Within GGA-PBEsol, the band of the Ge-Cl stretch of Cl bonded to Ge (one mode per cell) at the reacting site before the step Cl* + H* → HCl(g) (with one atom from each of two neighbouring top atoms that aren't dimerised (GeH-Cl and GeH-H); each site atom also has an outer H) on otherwise H-covered Si(001)-2×1 (2.4 nm² cell) (remark: not checked against measurements; rough, from few k-points) is found to have an absolute IR intensity A per cell (E ∥ surface, both directions summed) of 12 km/mol.

The band of the bend of OH bonded to Si (one mode per cell) at the reacting site after the step O-H* + Hf(NEtMe)4 → O-Hf(NEtMe)3* + HNEtMe on low-cristobalite SiO₂(101) (single-silanol coverage: 4.9 nm⁻²) (cell area 1.6 nm²) was studied in rev-vdW-DF2 (remark: not checked against measurements; the product may have lower forms), where its infrared intensity per cell for polarization perpendicular to the surface equals 17 km/mol.